| formula | case | functional | remark | radial distance R of the 2 nearest C atoms from Sc [angstrom] | Sc–C bond-stretching stiffness for each of the 2 C atoms closest to Sc [eV/Å²] | d(Sc–C) for the 3rd nearest C atom [angstrom] | Sc–C bond-stretching force constant k (3rd closest C atom) [eV/Å²] | 4th shortest Sc–C interatomic distance [angstrom] | k<sub>stretch</sub>(Sc–C) for the 4th nearest C [eV/Å²] |
|---|---|---|---|---|---|---|---|---|---|
| cubic diamond (carbon) | Sc<sub>C</sub> defect, charge +1 | DFT-PBEsol | rough, as its electronic state depends on the k-points; rough, as it relaxed to another structure than r2SCAN's; that move may be an artifact of one k-point; rough, as its distortion may be an artifact of one k-point | 1.84 | 24.5 | 1.96 | 20.8 | 2.03 | 16.4 |